HgCd2SSe2 [P3m1], on the lattice of HgZn2SSe2; r2SCAN (remark: without LO-TO splitting); highest optical phonon frequency at Γ: 332 cm-1
tetragonal Sc₂RuPt [P4/mmm]; PBEsol (remark: without LO-TO splitting); highest optical phonon frequency at Γ: 335 cm-1
tetragonal W₂IrCo [I4/mmm]; HSE12s (remark: without LO-TO splitting); highest optical phonon frequency at Γ: 258 cm-1
trigonal Sn₃C [P-3m1]; HSE06 (remark: without LO-TO splitting); highest optical phonon frequency at Γ: 590 cm-1
Sr2MgN6C6O6 [R-3]; MACE-MPA-0 (machine-learned potential) (remark: without LO-TO splitting); highest optical phonon frequency at Γ: 1475 cm-1
Ca2Pd3Al [R-3m]; MACE-MPA-0 (machine-learned potential) (remark: without LO-TO splitting); highest optical phonon frequency at Γ: 276 cm-1
tetragonal Bi₂N [I4₁/amd]; HSE06 (remark: without LO-TO splitting); highest optical phonon frequency at Γ: 135 cm-1
tetragonal NiCuIn₄ [P4/mmm], under an applied pressure of 3 GPa; PET-MAD-S 1.6 (machine-learned potential) (remark: without LO-TO splitting); highest optical phonon frequency at Γ: 198 cm-1
orthorhombic K₂TiRuO₆ [Amm2]; PBEsol (remark: without LO-TO splitting); highest optical phonon frequency at Γ: 862 cm-1
hexagonal SrHgSi [P6₃/mmc], uniaxial strain ∥ [0001]: +2.4%, transverse dimensions constant; SOGGA (remark: without LO-TO splitting); highest optical phonon frequency at Γ: 268 cm-1
HfV3P2 [I4mm], +1.5% biaxial strain in the (110) plane; PET-OMAD-S (machine-learned potential) (remark: without LO-TO splitting); highest optical phonon frequency at Γ: 396 cm-1
TiMoSe3Te [P3m1]; r2SCAN+rVV10 (remark: without LO-TO splitting); highest optical phonon frequency at Γ: 325 cm-1